{"formula": "BiAlSe3", "sg": "R-3c", "xc": "AM05", "remark": "doubtful: it includes the strain energy of another functional's geometry", "formation enthalpy [eV per atom]": -0.44}
{"formula": "Fe3Pt4Ni5", "sg": "Amm2", "case": "ε_biax = +4.5% in the (010) plane", "xc": "EAM (force field)", "atomic volume [Å³ per atom]": 12.6}
{"formula": "CdSiN2", "sg": "P3m1", "xc": "DFT (PBEsol)", "remark": "doubtful", "shear modulus (VRH average) [GPa]": 65.12, "E_VRH [GPa]": 170.9, "second-order elastic constant C11 [GPa]": 222.9, "second-order elastic constant C12 [GPa]": 101.3, "second-order elastic constant C13 [GPa]": 90.74, "second-order elastic constant C33 [GPa]": 389.2}
{"formula": "Zn2TeS", "sg": "P4/mmm", "xc": "MACE-MPA-0 (machine-learned potential)", "frequency of the lowest Γ-point optical mode (negative values denote imaginary frequencies) [cm-1]": -122.8}